First-principles data

| Formula | Symmetry | Case | observed | Theory | Remark | Result |
|---|---|---|---|---|---|---|
| CF2Ti2 MXene | - | neutral C vacancy, 35-atom cell, from the pure elements | - | LDA | doubtful: it includes the strain energy of another functional's geometry | formation enthalpy 3.3 eV |
| monoclinic NO3Sc3 | P2_1/m, monoclinic | - | - | LDA | doubtful | electron effective mass 0.42 m_e |
| SrZn2P2 | I4/mmm | (101) surface, 11.2 Å film | - | r2SCAN+D4 | - | surface energy per unit area 0.8 J/m^2 |
| Zn3AsCl3 | Pm | - | - | SG4 | - | calculated largest energy gap near the Fermi level 1.122 eV; calculated energy gap between occupied and unoccupied states 1.122 eV |
| hexagonal HfMoN3Zr | P6_3mc, hexagonal | W on the Mo site, 1 in 8 | - | N12 | doubtful: it includes the strain energy of another functional's geometry | substitution energy 0.2 eV |
| monoclinic RuSiZr | Cc, monoclinic | - | - | r²SCAN | - | a 9.970 Å; b lattice parameter 11.53 Å; lattice parameter c 6.688 Å |
| Ba3Hg2P4 | C2/m | - | - | GGA-PBEsol | - | bulk modulus 51 GPa |
| tetragonal Al2RhRu2Ta | P4mm, tetragonal | - | - | LDA | - | electronic DOS in a window of about ±0.4 eV centered on the Fermi energy 0.588 states/eV per atom |
| tetragonal TiZn3Zr2 | P4/mmm, tetragonal | - | - | PET-MAD-S 1.6 (machine-learned potential) | - | bulk modulus 109 GPa |
| cubic Ir2Si | Fm-3m, cubic | (111) facet, 12.9 Å film | - | GGA-PBEsol | - | surface energy per unit area 2.4 J/m^2 |
| trigonal AgAuF6 | P312, trigonal | neutral Cu interstitial, 24-atom cell | - | DD-PBE0 | doubtful | calculated largest energy gap near the Fermi level 0.455 eV |
| cubic CuPt7 | Fm-3m, cubic | Sc on the Cu site, 1 in 4 | - | r²SCAN | doubtful | electronic DOS in a window of about ±0.4 eV centered on the Fermi energy 1.047 states/eV per atom |
| orthorhombic ordered Ge0.75Si0.25 | Pmm2, orthorhombic | (010) facet, 6.5 Å film, hydrogen-capped | - | mBEEF | - | IP 5.0 eV |
| TaVW4 | P4/mmm | - | - | MACE-MPA-0 (machine-learned potential) | - | volume per atom 16 Å³ per atom |
| tetragonal Ga2HfZr2 | P4/mbm, tetragonal | (101) facet, 11.5 Å film | - | GGA-PBEsol | - | surface energy per unit area 2.1 J/m^2 |
| tetragonal AlCaMgPt2 | I-4m2, tetragonal | (100) facet, 10.2 Å film | - | rev-vdW-DF2 | doubtful | electronic DOS in a window of about ±0.2 eV centered on the Fermi energy 0.400 states/eV per atom |
| rhombohedral Br6Ga2Ra | R3, rhombohedral | sheet, 1 layer | - | PET-MAD-S 1.6+D3(BJ) (machine-learned potential) | - | energy of cleavage 0.2 J/m^2 |
| tetragonal vanadium dioxide | I4/m, tetragonal | (100) facet, 10.0 Å film | bulk VO2 (phase not stated): band gap = 0.6 eV (approximate value) | HSE03 | doubtful | calculated bandgap energy 0.7 eV |
| tetragonal BeGeTe4Tl2 | I-42m, tetragonal | (001) facet, 13.1 Å film | - | HSE | - | calculated bandgap energy 0.8 eV |
| rhombohedral Ag3Al | R-3m, rhombohedral | (11-20) facet, 5.8 Å film | - | LDA | doubtful | electronic DOS in a window of about ±0.2 eV centered on the Fermi energy 0.392 states/eV per atom |
| orthorhombic AgAsCs2 | Cmcm, orthorhombic | - | - | r²SCAN | - | calculated largest energy gap near the Fermi level 1.291 eV; calculated energy gap between occupied and unoccupied states 1.291 eV |
| orthorhombic S3SeSnTi | Imm2, orthorhombic | (110) facet, 5.0 Å film | - | r²SCAN | - | surface energy per unit area 0.4 J/m^2 |
| hexagonal Mn5Si3 | P6_3/mcm, hexagonal | Ga on the Si site, 1 in 12 | - | GGA-PBEsol | doubtful: the cells may be in different spin or electronic states, so their differences needn't come from the stated change | substitution energy 1.2 eV |
| tetragonal CaCu2Mg2 | I4/mmm, tetragonal | (100) facet, 8.3 Å film | - | r²SCAN | - | mean nearest-neighbour distance 2.611 Å; separation of the film's two opposite outermost atomic planes 6.455 Å; minimum interatomic distance 2.326 Å |